Calculated properties

crystal & symmetry & case & theory & remark & result \\
\hline
CHf2N2Zr & I4mm, no. 107 & - & DFT (r2SCAN) & - & cell volume per atom 12 Å³/atom \\
NiAs-type PtSn & - & +1.6% biaxial strain in the (11-20) plane, other dimensions held & DFT (r2SCAN) & - & DOS near E_F (about ±0.2 eV) 0.367 states/eV per atom; mean carrier speed at the Fermi energy 9.846 10⁵ m/s; E_strain 10.45 meV per atom; avg. in-plane stress (+ = tension) 4.909 GPa \\
Ag2GeMgS4 & I-4, no. 82 & - & BEEF-vdW & - & conduction-band effective mass 0.21 m₀ \\
SSe5Zr3 & P3m1, no. 156 & +1% biaxial strain in the (0001) plane & GFN1-xTB (tight binding) & doubtful: it relaxed to a cell whose proportions differ from the given one's by over 8% & cell volume per atom 24 Å³/atom \\
ordered In0.5Al0.5P & I-42d, no. 122 & +3% biaxial strain in the (001) plane, other dimensions held & DFT (r2SCAN) & - & E_strain 21.39 meV per atom; avg. in-plane stress (+ = tension) 4.675 GPa \\
Mg2OSc6 & Fm-3m, no. 225 & - & PBEsol+U & without LO-TO splitting & highest phonon wavenumber at q = 0 (without LO–TO splitting) 383 cm-1 \\
Mg6O8Zr & Fm-3m, no. 225 & - & DFT (r2SCAN) & - & cell volume per atom 10 Å³/atom \\
CsRbS & F-43m, no. 216 & - & DFT-PBEsol & without LO-TO splitting & highest phonon wavenumber at q = 0 (without LO–TO splitting) 139 cm-1 \\